Computed values

Formula  System  Functional  ¹⁷O A-tensor eigenvalue of smallest magnitude [MHz]  Intermediate-magnitude principal value of the ¹⁷O hyperfine tensor [MHz]  Largest-magnitude principal value of the ¹⁷O hyperfine tensor [MHz]  Core-polarisation term of the isotropic ¹⁷O HFCC [MHz]
monoclinic hafnium(IV) oxide  O_i–Ti_Hf, charge +1, spin 1/2, about C1 symmetry, nucleus: O with 1 O at 1.36 Å and 3 Hf at 2.17 to 2.75 Å, part of the defect and with the most spin  HSE06 hybrid DFT  55.3  57.6  -250  87.6